DFT results

Within MACE-MPA-0 (machine-learned potential), HfSTe (space group P3m1) (remark: doubtful: it includes the strain energy of another functional's geometry) is found to have an E_f of -1.19 eV per atom.